Task: estimate the r²SCAN result for tetragonal As4 Ir3 Ni1 Sr2 (P-4m2).
Answer: width of the energy range where the principal components of Re ε differ in sign 0.00 eV and average imaginary part of the interband relative permittivity (800–2500 nm) 36

Task: estimate the r²SCAN result for triclinic Eu1 O4 Os1 (P-1).
Answer: mean Eu Bader volume 15.5 Å³, mean Os Bader volume 10.7 Å³ and mean O Bader volume 12.5 Å³

Task: estimate the r²SCAN result for rhombohedral Mg3 Sn2 (R-3c).
Answer: intensity reflection coefficient at 450 nm 71 %, intensity reflection coefficient at 550 nm 58 %, intensity reflection coefficient at 633 nm 53 % and intensity reflection coefficient at 650 nm 53 %

Task: estimate the HSE06 result for triclinic Eu1 H4 O8 P2 (P1).
Answer: theoretical Eg (direct) 3.10 eV

Task: estimate the r²SCAN result for monoclinic Al1 Ba1 F7 Zn1 (P2₁/c).
Answer: mh* at 24° from [101] 21 m_0 and hole effective mass along the b axis 28 m_0

Q: What does r2SCAN + SOC give for SrAu2Br8 (I422)?
A: The spin splitting ΔEVB is 0.00 meV and the magnitude of the conduction-band spin splitting is 0.00 meV.

Task: estimate the r²SCAN result for orthorhombic Mo3 Ta1 Ti2 (Cmmm).
Answer: Ti–Mo nearest-neighbor distance 2.71 angstrom and Ta–Mo nearest-neighbor distance 2.76 angstrom

Q: What does r²SCAN give for cubic Ca1 Mg1 Rh4 (F-43m)?
A: The intensity reflection coefficient at 450 nm is 63 %, the intensity reflection coefficient at 550 nm is 70 %, the intensity reflection coefficient at 633 nm is 74 % and the intensity reflection coefficient at 650 nm is 76 %.

Q: What does r²SCAN give for cubic Ge1 Rh1 Sr1 (P2₁3)?
A: The unscreened Drude ħω_p is 3.53 eV, the lowest volume plasmon energy Ep is 11.66 eV, the Q_LSP (−ε′/ε″) at 633 nm is 0.09, the solar-weighted absorptance of an optically thick sample is 47 %, the T_vis of a 10 nm film is 29 % and the average imaginary part of the interband relative permittivity (800–2500 nm) is 17.

Q: What does r2SCAN+rVV10 shifted to the HSE06 gap give for triclinic C₁₄H₁₂BrNO (P-1)?
A: The n(0) is 1.85, the electronic contribution to the dielectric constant is 3.43, the optical constant n at 589 nm is 1.92, the long-wavelength refractive-index anisotropy is 0.492, the double refraction for 589 nm light is 0.570 and the V-number is 13.

Task: estimate the r2SCAN+rVV10 result for triclinic C₈H₁₃CuN₅O₇ (P-1).
Answer: Cu–O nearest-neighbor distance 1.92 angstrom

Task: estimate the r2SCAN+U result for monoclinic Fe2 H1 K1 O12 Se4 (P2).
Answer: average volume per atom 14.0 Å^3/atom